Simulation summary

r2SCAN+rVV10 run on clean (110) surface of tungsten, inhibitor layer of methoxytrimethylsilane (bound by SiMe3(OMe) → SiC4H11O* + ½ H2), A = 1.48 nm², θ = 0.7 molecules nm⁻² finished: mean length of the C-W bonds to the surface = 2.37 Å, mean length of the O-W bonds to the surface = 2.25 Å, mean Bader charge of a molecule's largest adsorbed fragment = -0.61 e, change in the cell's dipole moment from the uninhibited surface (positive if its positive end points outward) = 0.85 e Å